formula	case	theory	remark	result
bare cubic TaN(100), distorted	surface Ta atom (bonded to 5 N, and to Cl of the adsorbate; 0.6 Å below the adsorbate-free surface's top heavy atom; one of 2 alike) beside intact adsorbed BCl3, coverage 0.65 per nm²	RPBE ΔSCF on r2SCAN+rVV10 geometries	its lab check passed, but had no case like this; the thin slab distorts; the surface is metastable, as it has a lower form; the slab is probably too thin, so it may be 0.4 eV off; its calibration, in a metal, may not carry over; a bond of the surface opens	core-level Ta 4f7/2 binding energy (from the Fermi level, calibrated to one measured line) 23.74 eV
bare Ta(110) surface	surface Ta atom (bonded to 10 Ta, and to 2 Si of the adsorbate; level with the adsorbate-free surface's top heavy atom) beside the adsorbed product of the step Si2H6 → SiH3* + SiH3*, coverage 0.81 per nm²	PBEsol ΔSCF on r2SCAN+rVV10 geometries	its lab check passed, but had no case like this; the product may have lower forms	core-level Ta 4f7/2 binding energy (from the Fermi level, calibrated to one measured line) 21.61 eV; core-level Ta 4f7/2 binding-energy shift (relative to the substrate's own line) 0.05 eV